Computed values

We ran r²SCAN+rVV10 on hexagonal boron nitride (P6₃/mmc) (layered hexagonal phase, uniaxial tensile stress along [10-10], transverse stresses relaxed) and found that its gap between the layers (at 0% tensile strain) is 3.263 Å, its gap between the layers (at 1% tensile strain) is 3.262 Å, its gap between the layers (at 2.5% tensile strain) is 3.261 Å, its gap between the layers (at 5% tensile strain) is 3.257 Å, its gap between the layers (at 7.5% tensile strain) is 3.248 Å and its gap between the layers (at 10% tensile strain) is 3.243 Å.